## Mg2ZrCo (space group P4mm)
DFT (r2SCAN) results
interband part of Im ε(ω) at a photon energy of 0.5 eV: 48
interband part of Im ε(ω) at a photon energy of 0.75 eV: 43
interband part of Im ε(ω) at a photon energy of 1 eV: 26
interband part of Im ε(ω) at a photon energy of 1.25 eV: 24
interband part of Im ε(ω) at a photon energy of 1.5 eV: 24
interband part of Im ε(ω) at a photon energy of 2 eV: 20

## NiZnAl4 (space group I41/amd, No. 141)
DFT (r2SCAN) results
interband part of Im ε(ω) at a photon energy of 0.5 eV: 48
interband part of Im ε(ω) at a photon energy of 0.75 eV: 20
interband part of Im ε(ω) at a photon energy of 1 eV: 8.0
interband part of Im ε(ω) at a photon energy of 1.25 eV: 4.5
interband part of Im ε(ω) at a photon energy of 1.5 eV: 3.4
interband part of Im ε(ω) at a photon energy of 2 eV: 6.4

## LaCu2AlSn (space group P4/nmm, No. 129)
DFT (r2SCAN) results
interband part of Im ε(ω) at a photon energy of 0.5 eV: 63
interband part of Im ε(ω) at a photon energy of 0.75 eV: 27
interband part of Im ε(ω) at a photon energy of 1 eV: 20
interband part of Im ε(ω) at a photon energy of 1.25 eV: 18
interband part of Im ε(ω) at a photon energy of 1.5 eV: 16
interband part of Im ε(ω) at a photon energy of 2 eV: 14

## Ce6Mg23P (space group Fm-3m, No. 225)
DFT (r2SCAN) results
interband part of Im ε(ω) at a photon energy of 3 eV: 11
interband part of Im ε(ω) at a photon energy of 5 eV: 3.2